* HfTaNi6 intermetallic (P-6m2, no. 187), neutral missing Ni atom (v_{Ni}) (site 1 of 2), 24-atom supercell: HSE06 DOS near EF (about ±0.4 eV) 0.294 states/eV per atom
* tantalum vanadium oxide (TaVO5) (Pmc2_1, no. 26), neutral interstitial Cu (Cu_{i}), 28-atom supercell: HSE06 computed widest band gap in the vicinity of the Fermi level 0.946 eV, computed energy gap between occupied and unoccupied states 0.748 eV, total spin magnetic moment of the cell 1 Bohr magnetons, maximum spin magnetic moment on a single atom 0.928 Bohr magnetons
* FePd2Au intermetallic (P4/mmm, no. 123), (1 1 0) slab, film 3.9 angstroms in thickness: HSE12s total magnetic moment per atom 1.0 μB/atom
* radium iron tantalum oxide (Ra2FeTaO6) (Fm-3m, no. 225), neutral missing Fe atom (v_{Fe}), 40-atom supercell, referenced to the pure elements: MS1 (remark: not the ground state; doubtful: it includes the strain energy of another functional's geometry) formation energy E_f 7.1 eV
* V11Ru intermetallic (Immm, no. 71): PET-MAD-S 1.6 (machine-learned potential) (remark: without LO-TO splitting) highest optical phonon frequency at Γ 266 1/cm
* TeSe2 (C2, no. 5), neutral missing Se atom (v_{Se}), 24-atom supercell: rVV10 computed widest band gap in the vicinity of the Fermi level 0.223 eV, computed energy gap between occupied and unoccupied states 0.223 eV
* Hf2S3 (C2/m), (010) surface, 5.3 Å film: WC work function φ 4.3 eV
* ordered Hf0.5Zr0.5Cu3 (Pmm2, no. 25), neutral missing Zr atom (v_{Zr}), 32-atom supercell: r2SCAN mean outward displacement of first-shell atoms from the defect site -0.143 angstrom, largest atomic shift in the host crystal 0.243 angstrom
* MgSn3O4 (I4mm), sheet, 1 layer: LDA (remark: doubtful) IP 3.7 eV
* ordered Sn0.4Ge0.6Se0.2Te0.8(11-20) slab (R3m, no. 160), film 6.4 angstroms in thickness: PBEsol computed band gap 0.3 eV
* Y2CuGa (P4/mmm), Li substituting for Ga, 1 in 8: r2SCAN a-axis length 3.499 angstrom, c-axis lattice parameter 7.175 angstrom, average distance from the dopant site to its 14 nearest neighbors 3.267 angstrom, relative change in mean atomic volume 0.472 %
* copper molybdenum oxide (CuMoO4) (Cmcm, no. 63), (1 0 0) slab, film 8.4 angstroms in thickness: r2SCAN+rVV10 (remark: doubtful) maximum spin magnetic moment on a single atom 0.483 Bohr magnetons
* barium indium aluminum telluride (BaInAlTe4) (P4/nbm, no. 125), (1 0 0) slab, film 12.8 angstroms in thickness: HSE06 IP 6.0 eV
* calcium rhodium gallium germanide (CaRh2GaGe) (I4mm, no. 107), (1 0 0) slab, film 6.2 angstroms in thickness: HSE06 work function φ 4.0 eV
* sodium mercury fluoride (Na3HgF6) (R3, no. 146), neutral missing Na atom (v_{Na}) (site 2 of 3), 30-atom supercell, referenced to the pure elements: MACE-MPA-0 (machine-learned potential) formation energy E_f 5.6 eV
* ordered In0.5Ga0.5S0.5Se0.5 (C2/m, no. 12), S-site As (As_{S}), substitution level 1/6: rVV10 substitutional energy 1.8 eV
* Fe6Co intermetallic (R-3m, no. 166), neutral missing Fe atom (v_{Fe}) (next to 3 Co and 5 Fe), 28-atom supercell: PBEsol mean outward displacement of first-shell atoms from the defect site -0.049 angstrom, largest atomic shift in the host crystal 0.079 angstrom
* V2Ir3Zn intermetallic (P4/mmm, no. 123), neutral missing vanadium atom (Va_{V}), 24-atom supercell: r2SCAN+SOC DOS near EF (about ±0.4 eV) 0.715 states/eV per atom
* MAX-phase Hf2AlC(11-20) slab, film 8.1 angstroms in thickness: LDA computed band gap 0.0 eV
* Sc3Cu7Zn2 intermetallic (R-3m, no. 166): HSE06 formation energy -0.2 eV/atom
* InGa4AsSb4 (Imm2), (100) surface, 8.7 Å film: r2SCAN electron affinity (EA) 3.9 eV
* platinum boride (Pt2B) (P6_3/mmc, no. 194), (10-11) slab, film 4.9 angstroms in thickness: PBEsol (remark: doubtful) DOS near EF (about ±0.2 eV) 0.456 states/eV per atom
* Ti3Fe2Al intermetallic (P4/mmm, no. 123), neutral Ti antisite on the Al site (Ti_{Al}), 24-atom supercell, referenced to the pure elements: PBEsol formation energy E_f 0.6 eV
* CrAu8Ag2 (P-1): PBEsol (remark: not the ground state) lowest zone-center optical phonon frequency (negative if imaginary) 53.33 1/cm